First-principles data

| Crystal | Space group | Functional | Remark | ω_max(Γ) [cm⁻¹] |
|---|---|---|---|---|
| Ga3Al3As3Bi2Sb | Cm, No. 8 | PET-OMat-S (machine-learned potential) | without LO-TO splitting | 300 |
| HfZrN2 | P-6m2, No. 187 | DFT (PBEsol) | without LO-TO splitting | 656 |
| PbSn4 | I-4m2 | PET-MAD-S 1.6 (machine-learned potential) | without LO-TO splitting | 175 |
| CuSn4 | Ccce, No. 68 | r2SCAN meta-GGA | without LO-TO splitting | 150 |
| In3Al2As4Sb | R3m, No. 160 | DFT (PBE) | without LO-TO splitting | 338 |
| BiSbSe3 | R3m, No. 160 | PET-OMAD-S+D3(BJ) (machine-learned potential) | without LO-TO splitting | 200 |
| LaSbOSe2 | P4/nmm | MACE-MPA-0 (machine-learned potential) | without LO-TO splitting | 440 |
| KAgO2 | P2_1/c, No. 14 | MACE-MPA-0 (machine-learned potential) | without LO-TO splitting | 479 |
| Bi4SSe5 | C2/m, No. 12 | PET-OMat-S+D3(BJ) (machine-learned potential) | without LO-TO splitting | 201 |
| In2SeS | R3m, No. 160 | PBE+D3(BJ) | without LO-TO splitting | 261 |
| Pd2GeSi | Pmc2_1, No. 26 | DFT (PBE) | without LO-TO splitting | 334 |
| HfTi4N5 | I4/m | DFT (PBE) | without LO-TO splitting | 602 |
| BiSb3Te6 | Pm, No. 6 | PET-MAD-S 1.6+D3(BJ) (machine-learned potential) | without LO-TO splitting | 174 |
| WMo2C3 | Cm | PET-OMat-S (machine-learned potential) | without LO-TO splitting | 662 |
| BaSrF4 | R-3m, No. 166 | PET-MAD-S 1.6 (machine-learned potential) | without LO-TO splitting | 305 |
| Cu2InGaO4 | P-3m1 | MACE-MPA-0 (machine-learned potential) | without LO-TO splitting | 658 |